DFT results

| Crystal | Symmetry | System | Theory | Remark | Result |
|---|---|---|---|---|---|
| the gas-phase dissociative electron attachment e⁻ + Si(NH3) → Si⁻ + NH3 | - | - | CCSD(T)//ωB97X-D3(BJ) | not checked against measurements | 0 K thermochemical limit for the reaction -0.49 eV |
| amorphous InGaZnO4 (a-InGaZnO4) | - | 10 O atoms (those within 4 Å of the defect) at interstitial H (charge -1; as H on metal; nearest metals Zn at 1.6 Å, Ga at 1.9 Å, Zn at 2.7 Å, Zn at 3.0 Å and Zn at 3.6 Å) | r²SCAN | not checked against measurements; a learned potential made the glass; usually not the lowest form at this charge; without the cell's charged background, about 0.2 eV higher per unit of positive charge | average initial-state O 1s core-level binding energy shift relative to the same atoms in the defect-free structure -0.17 eV |
| the gas-phase dissociative electron attachment e⁻ + AsO2Br → AsOBr + O⁻ | - | - | r2SCAN-D4//ωB97X-D3(BJ) | not checked against measurements | 0 K thermochemical limit for the reaction 1.52 eV |
| model of the native oxide film on cobalt, wurtzite CoO(0001) with bridging OH at a surface density of 5.7 nm⁻² | - | reaction O-H* + HfCl4 → O-HfCl3* + HCl at a full inhibitor layer of aniline (bound by aniline + OH* → C6H6N* + H2O; 3.6 per nm²), 1.40 nm² slab cell, gas phase at 10 Pa | transition-state theory on r2SCAN+rVV10 | not checked against measurements; a higher saddle may lie on the way; from a constrained structure, not a true saddle; the rate leaves out the wait in a deeper state, so may be far too fast; with estimated vibrations | log10(r_net / s⁻¹) per site at 150 °C, competing reactions neglected 2.0; log10(r_net / s⁻¹) per site at 250 °C, competing reactions neglected 3.8; log10(r_net / s⁻¹) per site at 350 °C, competing reactions neglected 4.1 |
| amorphous In-Ga-Zn oxide (In:Ga:Zn = 3:1:2) | - | Zn atom (bonded to 4 O; 2.56 Å from the defect) at interstitial H (charge -1; as H on metal; nearest metals Zn at 1.8 Å, In at 1.8 Å, Ga at 2.3 Å, Zn at 2.6 Å and In at 3.5 Å) | r²SCAN | not checked against measurements; a learned potential made the glass; usually not the lowest form at this charge; without the cell's charged background, about 0.2 eV higher per unit of positive charge; with the core hole its sign may differ | initial-state Zn 1s core-level shift (CLS) from the mean Zn binding energy in the defect-free film 0.38 eV; defect-induced initial-state shift in the Zn 1s binding energy of the same atom 0.08 eV |
| α-GeTe | - | point defect Mg_i | r2SCAN+rVV10 | - | magnesium Bader net charge at a total defect charge of +2 1.63 e; magnesium Bader net charge at a total defect charge of 0 1.61 e |
| gas-phase dissociative ionization e⁻ + BCl3(NCMe) → BCl3⁺ + MeCN + 2 e⁻ | - | NCMe: acetonitrile | CCSD(T)//ωB97X-D3(BJ) | not checked against measurements | 0 K thermochemical limit for the reaction 11.85 eV |
| C at the (11-21)[1-100] symmetric tilt grain boundary of hcp Ru | - | one impurity atom per 0.84 nm² | PBEsol | only its sign in r2SCAN was checked against measurements | Rice-Wang ΔW_sep per solute, no solute migration to a better surface site after cleavage (< 0 embrittling) -1.30 eV |
| gaseous Ni(OAc)2 | - | name: bis(acetato)nickel | ωB97M-V//ωB97X-D3(BJ) | not checked against measurements | anion VDE 2.01 eV |
| alpha-Si3N4 | P31c | Pt on Si's site, on the 6c site with 4 N neighbours at a mean 1.74 Å | DD-RSH-CAM | - | highest thermodynamically stable charge state 2 e; lowest stable charge state -4 e |
| reaction Co(tmeda)Cl2* → Co(CH3N(CH2)CH2CH2N(CH3)CH3)Cl2* + H* on Co/Si-terminated CoSi(100) | - | tmeda: tetramethylethylenediamine | harmonic transition-state theory on r2SCAN+rVV10//rev-vdW-DF2 | the same calculation in rev-vdW-DF2 missed its lab check on barriers; the barrier may be far too high, as the path may not begin at the reactant's lowest pose; the slab's lower magnetic state isn't used | log10(k_rev/s⁻¹) at 300 °C, per site at unit coverages 6.5; log10 of the probability of reaction per surface impingement from the gas at 300 °C 0.0 |
| p(2×2) asymmetric-dimer reconstruction of clean Si(100) | - | N atom (bonded to 2 C and Hf) of intact adsorbed HfCp(NMe2)3, adsorbed at a surface density of 0.85 × 10¹⁴ per cm² | r2SCAN ΔSCF on r2SCAN+rVV10 geometries | its lab check passed, but had no case like this; partly dissociated, with a bond stretched by over 18% | N 1s core-electron binding energy (CEBE) from the adsorbate-free substrate's vacuum level on a scale anchored to one measured line 403.32 eV |